DFT results

C6Si3Ti2V in P3m1 was studied in HSE06 hybrid DFT, where its near-Fermi-level density of states (DOS, window half-width ≈ 0.4 eV) equals 0.179 states/eV per atom.

OV3 in I-42m was studied in HSE06 hybrid DFT, where its near-Fermi-level density of states (DOS, window half-width ≈ 0.4 eV) equals 0.498 states/eV per atom.